First-principles data

MgBeSe2 in P63mc
functional: PBEsol+D3(BJ)
remark: doubtful
Voigt–Reuss–Hill shear modulus: 21.41 GPa
Hill Young's modulus E$_H$: 58.14 GPa
elastic tensor component C$_{11}$: 102.6 GPa
elastic tensor component C$_{12}$: 50.36 GPa
elastic tensor component C$_{13}$: 43.18 GPa
elastic tensor component C$_{33}$: 138.3 GPa

ordered Zn$_{0.5}$Hg$_{0.5}$S in P-4m2, no. 115, under uniaxial strain of +0.75% in the [100] direction
functional: DFT (PBEsol)
V/N: 22.1 Å^3/atom

B2 AlRu, under uniaxial strain of -1% in the [111] direction
functional: DFT (PBE)
electronic density of states near the Fermi level (within about 0.2 eV): 0.768 states/eV per atom
Fermi-surface average of v$_F$: 5.694 10⁵ m/s

NbO$_8$Sn$_3$ in R-3m, no. 166, under 2.5 GPa pressure
functional: SevenNet-0 (machine-learned potential)
V/N: 11.2 Å^3/atom